First-principles data

- Pb2Sn2Te2SSe (Cm): r2SCAN mean distance from S to its 6 nearest neighbours 3.054 Å, mean distance from Te to its 6 nearest neighbours 3.206 Å
- PbMg4Te2SSe2 (Cm): PBEsol mean distance from S to its 6 nearest neighbours 2.782 Å, mean distance from Te to its 6 nearest neighbours 2.957 Å